Relaxed structures from a DFT study of interstitial Mg at the threading mixed (a+c) dislocation in AlN (P63mc)

They can include metastable forms and reference structures, such as a clean host or a free molecule. Learned potentials proposed many of the starting structures, and made any amorphous part.

The defect in the dipole's cell (Al336MgN336, charge -2), relaxed in r2SCAN:
673
Lattice="18.421 -18.8895 1.8583 18.7425 18.8895 -2.6399 0 0 9.9566" pbc="T T T"
N 21.321 8.985 -1.516
N 22.912 11.654 -1.522
Al 27.489 7.224 -1.407
N 19.854 11.7 -1.384
N 16.726 11.761 -1.404
Al 25.944 9.847 -1.26
N 18.559 14.425 -1.155
N 21.611 14.375 -1.233
Al 26.065 4.57 -1.069
Al 24.435 7.203 -1.085
Al 13.504 9.936 -1.144
N 15.43 14.563 -1.137
Al 15.111 7.202 -1
Al 22.882 9.869 -0.986
Al 24.477 12.517 -0.996
Al 23.023 4.523 -0.871
Al 18.256 7.22 -0.883
Al 21.365 7.204 -0.913
Al 16.657 9.933 -0.916
Al 19.793 9.898 -0.868
N 20.439 17.108 -0.913
Al 16.824 4.518 -0.811
Al 19.944 4.523 -0.79
Al 21.426 12.57 -0.783
Al 15.152 12.714 -0.826
N 17.375 17.187 -0.849
Al 31.374 1.2 -0.664
Al 21.734 1.825 -0.651
Al 24.807 1.857 -0.739
Al 18.322 12.611 -0.725
Al 34.487 0.98 -0.58
Al 18.654 1.825 -0.609
Al 20.135 15.293 -0.509
Al 17.057 15.356 -0.475
N 31.877 4.664 -0.276
Al 18.955 18.023 -0.192
Al 9.442 0.457 -0.07
Al 33.407 3.683 -0.066
N 7.093 4.409 -0.015
Al 6.563 0.782 0.071
Al 3.51 0.871 0.097
Al 13.169 -3.684 0.233
Al 30.263 -6.3 0.302
N 29.006 4.612 0.336
N 8.822 7.081 0.283
Al 5.431 3.538 0.399
N 10.374 9.876 0.43
N 10.375 4.263 0.474
N 27.447 7.237 0.471
Al 8.62 3.437 0.603
N 11.962 7.106 0.637
N 25.907 9.874 0.624
Al 11.767 -6.382 0.716
N 8.734 -4.674 0.651
Al 7.185 6.205 0.689
N 7.184 -7.283 0.807
Al 30.574 3.795 0.764
N 26.05 4.558 0.811
N 24.416 7.209 0.801
N 13.533 9.928 0.763
Al 29.027 6.371 0.891
N 15.128 7.185 0.909
N 22.861 9.886 0.906
N 24.431 12.556 0.891
Al 10.258 -9.033 0.985
Al 10.284 -3.878 1.016
N 13.668 4.41 0.951
N 23.024 4.518 1.021
Al 10.359 6.128 1.027
N 18.267 7.212 1.02
N 21.362 7.204 0.982
Al 27.478 8.99 1.047
N 16.675 9.929 0.989
N 19.79 9.905 1.031
N 32.756 -1.512 1.085
N 27.911 1.947 1.062
N 16.841 4.496 1.095
N 19.956 4.512 1.109
N 21.399 12.597 1.113
N 15.185 12.72 1.085
Al 8.753 -6.423 1.218
N 5.852 -4.582 1.194
N 31.372 1.434 1.221
N 21.744 1.814 1.247
N 24.811 1.851 1.156
Al 11.933 8.979 1.171
N 18.318 12.629 1.179
N 26.536 -0.766 1.345
N 29.533 -0.55 1.28
N 34.515 1.083 1.322
N 12.488 1.615 1.318
N 15.583 1.767 1.295
N 18.668 1.807 1.291
Al 25.985 6.338 1.3
Al 13.477 11.817 1.322
N 23.515 -0.881 1.419
Al 27.626 3.734 1.363
Al 13.551 6.264 1.407
Al 24.416 8.978 1.378
N 20.115 15.336 1.386
N 17.1 15.401 1.42
N 28.147 -3.332 1.524
N 7.809 -1.973 1.512
N 17.398 -0.912 1.538
N 20.461 -0.897 1.475
Al 12.145 3.448 1.527
Al 22.924 6.309 1.533
Al 15.08 9.026 1.464
N 22.235 -3.611 1.65
N 25.268 -3.578 1.632
N 4.758 -1.836 1.638
N 11.309 -1.335 1.628
N 14.327 -0.992 1.622
Al 24.597 3.645 1.601
Al 16.71 6.317 1.592
Al 19.833 6.316 1.628
Al 18.225 9.017 1.6
Al 21.338 8.989 1.567
Al 22.929 11.646 1.567
N 22.323 -14.391 1.721
N 19.207 -14.341 1.749
Mg 29.943 -4.174 1.695
N 19.183 -3.609 1.71
Al 32.395 -3.304 1.652
Al 34.337 -0.741 1.727
Al 15.306 3.589 1.702
Al 21.531 3.618 1.719
Al 16.701 11.73 1.656
Al 19.849 11.684 1.696
N 18.933 18.072 1.704
N 20.899 -6.322 1.829
N 24.009 -6.331 1.829
Al 7.408 -3.754 1.751
N 16.142 -3.632 1.844
Al 31.292 -0.606 1.792
N 9.413 0.488 1.793
Al 26.41 1.025 1.789
Al 18.434 3.619 1.753
N 33.383 3.786 1.81
N 16.149 -14.28 1.911
N 20.921 -11.694 1.867
N 24.067 -11.745 1.913
N 19.411 -8.999 1.941
N 22.523 -9.032 1.896
N 17.817 -6.311 1.939
N 27.156 -6.264 1.949
Al 20.246 0.913 1.929
Al 23.327 0.928 1.866
Al 29.531 1.301 1.857
Al 18.567 14.402 1.918
Al 21.607 14.354 1.852
Al 18.852 -17.973 2.004
N 17.826 -11.652 1.979
N 25.668 -9.043 1.999
Al 4.433 -3.645 2.019
Al 28.136 -1.588 1.98
N 6.571 0.819 1.96
Al 14.11 0.84 1.996
N 3.53 0.901 1.995
Al 17.17 0.903 1.965
Al 15.544 14.49 1.966
N 16.332 -8.985 2.128
N 13.141 -3.759 2.098
Al 22.037 -1.796 2.106
Al 25.107 -1.752 2.053
Al 33.013 2.002 2.069
Al 20.732 -15.297 2.237
N 14.766 -6.345 2.179
Al 18.973 -1.799 2.167
Al 11.172 0.526 2.173
Al 17.369 17.148 2.226
Al 20.423 17.081 2.167
Al 17.662 -15.261 2.327
N 14.766 -11.615 2.261
N 30.363 -6.277 2.255
Al 20.747 -4.511 2.322
Al 23.812 -4.504 2.293
Al 26.899 -4.401 2.305
Al 15.919 -1.822 2.263
Al 9.486 -1.476 2.338
Al 6.364 -1.015 2.301
N 5.454 3.572 2.305
Al 22.466 -12.619 2.421
Al 22.474 -7.22 2.438
Al 17.704 -4.509 2.426
Al 12.885 -1.971 2.392
Al 3.278 -0.92 2.379
Al 19.366 -12.585 2.459
Al 20.967 -9.908 2.492
Al 24.089 -9.931 2.518
N 13.264 -8.981 2.454
Al 19.38 -7.207 2.496
Al 25.619 -7.195 2.504
N 8.636 3.441 2.494
N 30.426 3.747 2.539
Al 17.888 -9.887 2.615
N 11.716 -6.35 2.593
Al 14.703 -4.557 2.645
N 7.212 6.221 2.598
Al 16.311 -12.548 2.658
N 11.728 -11.608 2.677
Al 27.224 -9.955 2.718
Al 16.331 -7.21 2.683
Al 8.197 1.601 2.657
Al 5.122 1.745 2.677
Al 2.043 1.806 2.698
Al 28.801 -7.111 2.768
N 10.156 -3.665 2.785
Al 31.962 4.622 2.837
N 28.955 6.365 2.772
Al 14.835 -9.866 2.886
N 10.209 -9.005 2.865
N 10.412 6.121 2.949
N 27.427 8.976 2.93
Al 13.293 -7.22 3.014
Al 7.096 4.379 3.048
Al 13.293 -12.504 3.055
N 8.699 -6.368 3.096
Al 11.708 -4.565 3.111
N 11.979 8.948 3.088
N 27.523 3.674 3.23
N 25.929 6.312 3.186
Al 11.789 -9.87 3.275
N 13.583 6.239 3.318
Al 8.799 7.091 3.341
N 24.379 8.965 3.267
N 13.629 11.721 3.266
N 12.132 3.449 3.421
Al 29.087 4.616 3.448
N 22.886 6.288 3.427
N 15.129 8.991 3.371
Al 10.269 -7.261 3.461
N 24.532 3.612 3.493
N 16.717 6.292 3.496
N 19.816 6.296 3.527
N 18.239 9.006 3.503
N 21.325 8.983 3.462
Al 10.382 9.923 3.466
N 22.917 11.652 3.456
N 7.31 -3.667 3.614
N 32.614 -3.223 3.571
N 34.358 -0.674 3.62
N 15.288 3.562 3.609
N 21.485 3.589 3.618
Al 10.409 4.3 3.554
Al 27.488 7.227 3.57
N 16.758 11.726 3.564
N 19.866 11.693 3.593
N 31.339 -0.554 3.67
N 26.365 0.999 3.691
N 29.512 1.28 3.749
N 18.404 3.591 3.657
Al 11.943 7.129 3.698
Al 25.944 9.848 3.718
N 21.63 14.373 3.744
Al 8.857 -4.634 3.769
N 20.201 0.88 3.829
N 23.277 0.896 3.768
Al 13.529 9.909 3.814
N 18.613 14.418 3.819
N 15.634 14.474 3.846
N 18.875 -17.934 3.905
Al 7.234 -7.27 3.905
N 4.377 -3.596 3.907
N 28.107 -1.566 3.873
N 14.084 0.801 3.891
N 17.134 0.868 3.863
Al 26.063 4.572 3.909
Al 24.435 7.204 3.893
N 21.993 -1.828 4.006
N 25.069 -1.781 3.959
N 11.152 0.552 4.047
N 33.021 2.044 3.957
Al 13.644 4.457 4.013
Al 15.117 7.195 3.975
Al 22.884 9.869 3.992
Al 24.479 12.517 3.982
N 20.751 -15.267 4.139
Al 30.899 -3.745 4.149
N 18.928 -1.834 4.065
Al 27.872 2.008 4.15
Al 23.021 4.526 4.109
Al 18.26 7.213 4.095
Al 21.366 7.203 4.065
Al 16.671 9.915 4.064
Al 19.798 9.894 4.11
Al 15.202 12.668 4.141
N 20.447 17.106 4.069
N 17.381 17.172 4.133
N 17.672 -15.214 4.22
N 20.714 -4.537 4.219
N 23.801 -4.532 4.194
N 26.92 -4.454 4.21
N 15.875 -1.864 4.158
Al 32.8 -1.503 4.199
N 9.432 -1.376 4.237
N 6.313 -0.96 4.202
Al 24.799 1.868 4.242
Al 16.825 4.516 4.167
Al 19.944 4.522 4.189
Al 18.336 12.605 4.245
Al 21.432 12.569 4.194
N 22.476 -12.598 4.322
N 22.459 -7.232 4.341
Al 5.87 -4.605 4.292
N 17.657 -4.54 4.318
N 12.867 -2.028 4.269
N 3.236 -0.871 4.278
Al 31.373 1.23 4.323
Al 21.732 1.826 4.327
N 19.366 -12.562 4.354
N 20.958 -9.902 4.391
N 24.095 -9.931 4.426
N 19.35 -7.217 4.391
N 25.629 -7.217 4.419
Al 29.549 -0.556 4.369
Al 34.526 1.03 4.412
Al 12.492 1.687 4.389
Al 15.57 1.799 4.371
Al 18.653 1.824 4.369
N 16.297 -12.516 4.543
N 17.865 -9.879 4.506
N 14.637 -4.594 4.527
Al 23.518 -0.87 4.502
Al 26.55 -0.753 4.455
N 8.149 1.663 4.547
Al 17.138 15.34 4.538
Al 20.16 15.289 4.475
Al 17.382 -17.021 4.625
N 27.258 -9.961 4.63
N 16.284 -7.222 4.57
Al 7.757 -2.048 4.613
Al 17.389 -0.889 4.618
Al 20.455 -0.883 4.556
N 5.086 1.791 4.575
N 2.01 1.851 4.596
N 28.877 -7.103 4.722
Al 22.25 -3.597 4.73
Al 25.332 -3.558 4.713
Al 28.388 -3.332 4.673
Al 4.732 -1.868 4.717
Al 11.284 -1.212 4.725
Al 14.319 -0.948 4.699
N 31.882 4.684 4.705
Al 19.246 -14.37 4.831
Al 22.344 -14.416 4.795
N 14.796 -9.863 4.77
Al 19.186 -3.594 4.792
Al 18.958 18.021 4.785
N 13.254 -12.489 4.932
Al 20.939 -11.701 4.946
N 13.233 -7.244 4.896
Al 20.905 -6.307 4.905
Al 24.02 -6.307 4.898
Al 16.148 -3.607 4.931
Al 9.444 0.457 4.908
Al 33.407 3.701 4.915
Al 16.207 -14.314 5.004
Al 24.066 -11.746 4.982
Al 19.428 -8.994 5.023
Al 22.528 -9.02 4.972
Al 17.83 -6.298 5.022
Al 27.187 -6.227 5.025
N 11.619 -4.643 4.977
Al 6.565 0.781 5.049
N 7.092 4.407 4.961
Al 17.864 -11.664 5.065
Al 25.661 -9.022 5.071
Al 3.515 0.872 5.075
N 11.74 -9.883 5.155
Al 16.363 -8.982 5.217
Al 13.171 -3.683 5.211
N 10.209 -7.289 5.339
Al 14.79 -6.326 5.274
N 28.984 4.633 5.309
N 8.821 7.072 5.254
Al 14.824 -11.63 5.353
Al 5.432 3.537 5.376
N 10.383 9.845 5.372
Al 13.308 -8.994 5.549
N 10.373 4.259 5.45
N 27.441 7.244 5.45
N 8.737 -4.674 5.628
Al 8.62 3.434 5.579
N 11.962 7.094 5.616
N 25.904 9.877 5.603
Al 11.768 -6.381 5.694
Al 30.519 -6.235 5.667
Al 30.556 3.856 5.726
Al 7.184 6.201 5.664
N 13.561 9.86 5.732
Al 11.785 -11.634 5.776
N 7.186 -7.283 5.785
N 26.049 4.555 5.791
N 24.415 7.209 5.78
N 31.122 -4.424 5.874
N 13.668 4.404 5.929
Al 29.019 6.385 5.874
N 15.138 7.166 5.888
N 22.86 9.887 5.884
N 24.429 12.559 5.869
Al 10.258 -9.031 5.963
Al 10.286 -3.876 5.994
N 27.915 1.941 6.04
N 23.027 4.515 6.001
Al 10.357 6.121 6.006
N 18.271 7.207 5.999
N 21.364 7.203 5.961
Al 27.475 8.995 6.026
N 16.681 9.917 5.975
N 19.792 9.905 6.01
N 15.192 12.662 6.049
N 32.744 -1.536 6.069
N 24.821 1.841 6.139
N 16.845 4.49 6.074
N 19.958 4.51 6.088
N 21.398 12.599 6.091
Al 8.755 -6.422 6.196
N 5.859 -4.583 6.171
N 31.402 1.375 6.222
N 21.748 1.812 6.226
Al 11.935 8.961 6.15
N 18.318 12.626 6.151
N 26.573 -0.799 6.345
N 29.561 -0.583 6.251
N 34.524 1.059 6.314
N 12.488 1.613 6.297
N 15.584 1.765 6.273
N 18.67 1.805 6.27
Al 27.624 3.729 6.346
Al 25.984 6.337 6.278
Al 32.595 -3.414 6.373
N 23.528 -0.886 6.399
Al 13.553 6.256 6.385
Al 24.415 8.978 6.357
Al 13.592 11.678 6.364
N 20.088 15.331 6.371
N 17.026 15.376 6.432
N 17.363 -16.968 6.525
N 7.811 -1.974 6.491
N 17.4 -0.913 6.516
N 20.467 -0.899 6.454
Al 12.145 3.445 6.506
Al 22.925 6.307 6.512
Al 15.098 8.993 6.451
Al 21.339 8.989 6.546
Al 22.927 11.647 6.546
N 22.252 -3.612 6.627
N 25.317 -3.588 6.604
N 28.352 -3.434 6.556
N 4.762 -1.836 6.617
N 11.31 -1.336 6.606
N 14.328 -0.993 6.6
Al 24.6 3.638 6.582
Al 16.716 6.308 6.573
Al 19.836 6.313 6.607
Al 18.23 9.013 6.581
Al 16.715 11.728 6.64
N 22.325 -14.391 6.699
N 19.213 -14.335 6.727
Al 7.412 -3.755 6.729
N 19.19 -3.609 6.688
Al 34.333 -0.769 6.732
Al 15.307 3.586 6.681
Al 18.437 3.616 6.733
Al 21.533 3.616 6.699
Al 19.849 11.686 6.672
N 18.907 18.064 6.68
N 20.923 -11.691 6.845
N 20.902 -6.321 6.805
N 24.017 -6.333 6.804
N 16.144 -3.632 6.822
Al 31.316 -0.568 6.786
N 9.414 0.486 6.77
Al 23.333 0.923 6.846
Al 26.426 1.004 6.775
Al 29.535 1.288 6.827
N 33.387 3.778 6.787
Al 21.592 14.355 6.833
N 16.153 -14.272 6.891
N 24.066 -11.746 6.89
N 19.412 -8.998 6.919
N 22.525 -9.03 6.874
N 17.819 -6.31 6.916
N 27.177 -6.307 6.93
N 6.572 0.818 6.939
Al 17.172 0.902 6.943
Al 20.249 0.911 6.907
Al 18.525 14.395 6.907
Al 15.373 14.477 6.9
Al 18.865 -17.965 6.981
N 17.828 -11.649 6.957
N 25.667 -9.049 6.979
Al 4.443 -3.645 6.998
Al 25.124 -1.766 7.034
Al 28.2 -1.662 6.967
Al 14.111 0.838 6.975
N 3.532 0.9 6.973
Al 33.023 1.993 7.045
N 16.333 -8.982 7.106
N 13.142 -3.759 7.076
Al 18.976 -1.799 7.145
Al 22.044 -1.798 7.084
Al 20.405 17.08 7.144
Al 20.736 -15.294 7.216
N 14.768 -11.608 7.238
N 14.767 -6.344 7.157
Al 15.92 -1.823 7.241
Al 11.172 0.525 7.152
Al 17.333 17.136 7.208
Al 17.67 -15.248 7.309
Al 20.756 -4.51 7.299
Al 23.838 -4.504 7.269
Al 26.97 -4.427 7.269
Al 9.486 -1.477 7.317
Al 6.366 -1.016 7.279
N 5.452 3.568 7.283
Al 19.369 -12.582 7.438
Al 22.466 -12.619 7.399
N 13.264 -8.979 7.432
Al 22.476 -7.218 7.416
Al 17.707 -4.508 7.404
Al 12.886 -1.971 7.37
Al 3.281 -0.921 7.359
Al 20.968 -9.907 7.471
Al 24.087 -9.935 7.498
Al 19.382 -7.205 7.474
Al 25.614 -7.202 7.485
N 30.438 -6.434 7.514
N 8.635 3.437 7.471
N 30.425 3.735 7.494
Al 16.312 -12.542 7.636
Al 17.89 -9.885 7.593
N 11.715 -6.349 7.572
Al 14.704 -4.556 7.623
Al 8.197 1.599 7.635
N 7.204 6.208 7.573
N 11.726 -11.604 7.656
Al 27.225 -9.971 7.682
Al 16.332 -7.208 7.661
Al 5.122 1.743 7.655
Al 2.044 1.804 7.677
N 8.81 8.882 7.741
N 10.207 -9.002 7.843
Al 28.751 -7.202 7.778
Al 30.607 -4.492 7.836
N 10.154 -3.664 7.764
Al 31.964 4.609 7.815
N 28.957 6.358 7.754
Al 14.836 -9.861 7.864
N 10.409 6.113 7.929
N 27.427 8.974 7.909
Al 13.296 -12.488 8.037
Al 13.293 -7.218 7.992
Al 7.093 4.371 8.026
N 8.698 -6.366 8.074
Al 11.707 -4.564 8.09
N 11.963 8.944 8.072
N 32.341 -3.418 8.224
N 27.526 3.668 8.212
N 25.929 6.311 8.164
N 24.378 8.965 8.245
N 13.587 11.749 8.247
Al 11.788 -9.865 8.253
N 13.583 6.238 8.296
Al 8.787 7.069 8.321
Al 10.267 -7.259 8.44
N 12.133 3.447 8.4
Al 29.097 4.604 8.432
N 22.886 6.287 8.405
N 15.11 9.005 8.36
N 24.536 3.605 8.472
Al 10.41 4.296 8.535
N 16.713 6.297 8.477
N 19.813 6.299 8.506
N 18.229 9.017 8.483
Al 10.329 9.852 8.47
N 7.306 -3.666 8.594
N 34.268 -0.763 8.61
N 15.289 3.563 8.587
N 18.404 3.592 8.636
N 21.485 3.589 8.597
Al 8.854 -4.632 8.749
N 31.312 -0.592 8.661
N 23.28 0.892 8.746
N 26.38 0.972 8.672
N 29.504 1.258 8.714
Al 11.943 7.125 8.677
N 17.134 0.868 8.841
N 20.202 0.88 8.807
N 18.879 -17.937 8.882
Al 7.232 -7.267 8.884
N 4.367 -3.596 8.888
N 25.07 -1.794 8.936
N 28.162 -1.674 8.864
N 14.084 0.801 8.869
N 33.012 2.027 8.923
N 18.927 -1.834 9.042
N 21.993 -1.828 8.984
N 11.152 0.552 9.026
Al 13.645 4.458 8.992
N 20.751 -15.269 9.117
N 15.874 -1.864 9.136
Al 32.658 -1.719 9.134
Al 27.876 1.999 9.129
N 17.673 -15.219 9.202
N 20.705 -4.538 9.195
N 23.775 -4.537 9.168
N 26.833 -4.503 9.16
N 12.866 -2.028 9.247
N 9.43 -1.375 9.216
N 6.308 -0.96 9.181
N 19.364 -12.564 9.333
N 22.472 -12.603 9.3
N 22.444 -7.236 9.318
Al 5.864 -4.604 9.272
N 17.653 -4.54 9.295
N 3.225 -0.872 9.257
Al 15.571 1.799 9.349
N 20.953 -9.905 9.369
N 24.083 -9.943 9.404
N 19.345 -7.219 9.369
N 25.581 -7.241 9.395
Al 26.577 -0.797 9.418
Al 29.543 -0.572 9.353
Al 12.492 1.686 9.367
N 16.295 -12.518 9.522
N 17.863 -9.88 9.484
N 16.282 -7.223 9.549
N 14.635 -4.594 9.505
N 29.846 -4.567 9.533
Al 20.455 -0.883 9.534
Al 23.522 -0.873 9.48
N 8.147 1.663 9.525
Al 17.385 -17.028 9.609
Al 28.335 -3.484 9.641
Al 7.754 -2.047 9.591
Al 17.389 -0.889 9.596
N 2.001 1.847 9.576
N 5.082 1.791 9.554
N 14.795 -9.866 9.749
N 28.693 -7.286 9.665
Al 22.237 -3.598 9.707
Al 25.303 -3.571 9.689
Al 4.724 -1.866 9.696
Al 11.282 -1.212 9.703
Al 14.318 -0.948 9.677
Al 19.246 -14.372 9.811
Al 22.343 -14.419 9.774
Al 19.181 -3.594 9.77
N 13.254 -12.497 9.913
Al 20.937 -11.703 9.924
Al 22.522 -9.024 9.949
N 13.232 -7.246 9.875
Al 20.897 -6.308 9.884
Al 23.998 -6.312 9.877
Al 16.146 -3.607 9.909
Al 16.207 -14.317 9.982
Al 24.062 -11.754 9.96
Al 17.863 -11.665 10.044
Al 19.425 -8.995 10.001
Al 25.649 -9.039 10.043
Al 17.827 -6.298 10.001
Al 27.126 -6.258 9.989
N 11.618 -4.644 9.956
N 11.739 -9.886 10.134
Al 16.361 -8.983 10.196
Al 14.823 -11.634 10.334
N 10.208 -7.29 10.318
Al 14.788 -6.327 10.252
Al 13.307 -8.995 10.527
Al 11.786 -11.637 10.756
N 17.341 -16.993 11.503
